First-principles data

crystal & symmetry & theory & formation energy [eV/atom] \\
\hline
SrMgS$_2$ & No. 123 & GGA-PBEsol & -1.67 \\
AlTiCN & P4/mmm & LDA & -1.07 \\